* Cl-transfer step from adsorbed AlCl2 to the Ru(0001) surface, AlCl2* → AlCl* + Cl*: rev-vdW-DF2 (remark: this method missed its lab check) forward activation barrier from the adsorbed reactant 0.05 eV
* Cl-transfer step from adsorbed AlCl3 to the Mo(111) surface, AlCl3* → AlCl2* + Cl*: optB88-vdW//rev-vdW-DF2 (remark: the same calculation in rev-vdW-DF2 missed its lab check; it probably has a faster way to split) forward activation barrier from the adsorbed reactant 0.31 eV, transition-state energy referenced to the vapor-phase reactant -3.52 eV
* dissociation of adsorbed C2H4 into adsorbed CH2CH and H on CH3C-precovered Rh(111) (6.0 CH3C per nm²), supercell area of 1.01 nm²: optB88-vdW//rev-vdW-DF2 (remark: the same calculation in rev-vdW-DF2 missed its lab check on clean surfaces' barriers) forward activation barrier from the adsorbed reactant 0.71 eV, reverse barrier referenced to the products adsorbed separately 0.69 eV, ΔEa,app (covered − clean), with gas-phase reference states 0.48 eV
* F-precovered Ir(211) (11.0 × 10¹⁴ F cm⁻²): N2* → 2 N*, supercell area of 1.09 nm²: rev-vdW-DF2 (remark: this method missed its lab check on clean surfaces' barriers; the layer rearranges into a higher form than its reference, and a lower one may exist; the barrier may be too high, as the path starts above the reactants' lowest state) forward activation barrier from the adsorbed reactant 2.09 eV, reverse barrier referenced to the products adsorbed separately 0.35 eV